Calculated properties

Calculations on In4BiSb3 (I4mm) (at 1 GPa) with r2SCAN yield a lattice constant a of 6.800 Å, a lattice constant c of 10.16 Å, a density of 7.308 g/cm³, a mean distance to the nearest neighbour of 2.989 Å, a shortest distance from Sb to its first shell of neighbours of 2.978 Å and a longest distance from Sb to its first shell of neighbours of 2.986 Å.
Calculations on BaTa2O6 (P-31m, no. 162) (under biaxial strain of -3% in the (11-20) plane) with SevenNet-l3i5 (machine-learned potential) yield a volume of 15.5 Å³ per atom.
Calculations on PtAl4 (R-3m) with EAM (force field) (remark: doubtful: it relaxed to a cell whose proportions differ from the given one's by over 8%) yield a bulk modulus of 101 GPa.
With HSE06, we obtain for Al7N3Sb4 (R3) a computed smallest direct gap of 1.464 eV and a hole mass (harmonic mean over directions) of 0.829 m_e.
With r2SCAN, we obtain for ordered GaP0.8As0.2 (I-4, no. 82) a hole mass (harmonic mean over directions) of 0.209 m_e.
Calculations on ZnHfN2 (I-42d) (+1.6% biaxial strain in the (001) plane) with PET-MAD-S 1.6 (machine-learned potential) yield a volume of 13.5 Å³ per atom.
Calculations on AgCuAl4 (P4/mmm) with HSE06 yield a volume of 17.2 Å³ per atom.
With PBEsol, we obtain for VZrCrRu (P4mm) a longitudinal speed of sound in a polycrystal of 5.812 km/s, a transverse speed of sound in a polycrystal of 2.698 km/s and an elastic Debye temperature of 371.1 K.
Calculations on ScTeBr (C2/m) with MACE-MPA-0+D3(BJ) (machine-learned potential) (remark: without LO-TO splitting) yield a highest zone-center phonon frequency of 275 cm⁻¹.
With PBEsol, we obtain for ordered CaCuP0.5As0.5 (P-6m2, no. 187) (-0.8% [1-100] uniaxial strain) a volume of 18.5 Å³ per atom.
Calculations on Mg2Hg4Se5S (Cm, no. 8) with r2SCAN yield a hole mass (harmonic mean over directions) of 0.180 m_e, a highest zone-centre vibration of the computed cell of 330.8 cm⁻¹ and an energy of mixing from MgHg2S3 and MgHg2Se3 in the Imm2 structure of -3.055 meV/atom.
Calculations on Ir2Ni (Immm) with SG4 yield a computed band gap of 0.00 eV.
Calculations on Hf2IrNi3 (R-3m) with HSE06 yield a density of states within about 0.2 eV of the Fermi level of 0.530 states/eV per atom.
With r2SCAN, we obtain for CdGa4P4Se (R3m, no. 160) a volume of 21.6 Å³ per atom.
With PET-OMat-S (machine-learned potential), we obtain for Mn3CdN (Pm-3m, no. 221) (remark: not the ground state) a formation energy of -0.15 eV per atom.
Calculations on K5CuO4 (C2/m) with r2SCAN-L yield a mean electron effective mass of 5.28 electron masses.